Computed values

| formula | case | functional | remark | thermodynamic transition level ε(+1/0) relative to the Si valence band maximum [eV] | distance of the (+1/0) trap level below EC of Si [eV] | thermodynamic charge-state transition energy (+1/0) measured from the valence band top of amorphous SiO2 [eV] | trap level (+1/0) below EC of a-SiO2 [eV] |
|---|---|---|---|---|---|---|---|
| a Si dangling bond (backed by two Si and one O) near the interface of SiO2 on Si(001) under 1.5% biaxial compression | 0.8 Å into the Si from interface 2 | HSE | one site in one model; this method failed its lab check | 0.47 | 0.48 | 4.64 | 2.83 |